LuAlF6 (C2/m) by DFT-r2SCAN => magnetic moment 0.00 μB per atom
Zr(CO3)F2 (Cmm2) by DFT-HSE06 => magnetic moment 0.00 μB per atom
BaMg2(PO4)2 (P2_1/c) by DFT-r2SCAN => magnetic moment 0.00 μB per atom
Ca2PbH2 (I4/mmm) by DFT-r2SCAN => magnetic moment 0.00 μB per atom
PtZnSb (F-43m) by DFT-r2SCAN => magnetic moment 0.00 μB per atom
gypsum (CaSO4·2H2O) by DFT-r2SCAN => magnetic moment 0.00 μB per atom
BaMg(CO3)2 (R-3) by DFT-PBEsol => magnetic moment 0.00 μB per atom
K2Be2O3 (P-1) by DFT-r2SCAN => magnetic moment 0.00 μB per atom
LuMg2Ni (Fm-3m) by DFT-PBEsol => magnetic moment 0.00 μB per atom
V2H (C2/m) by DFT-r2SCAN => magnetic moment 0.00 μB per atom
Na4Tl15Te20 (I4) by r2SCAN+rVV10 => magnetic moment 0.00 μB per atom
GeH (P6_3/mmc) by vdW-DF3-opt2 => magnetic moment 0.00 μB per atom
CaIn2P2 (P6_3/mmc) by DFT-r2SCAN => magnetic moment 0.00 μB per atom
double perovskite La2MgGeO6 by DFT-r2SCAN => magnetic moment 0.00 μB per atom
Sr3GeN (Cmcm) by r2SCAN+rVV10 => magnetic moment 0.00 μB per atom
CsGeBrCl2 (Cm) by r2SCAN+rVV10 => magnetic moment 0.00 μB per atom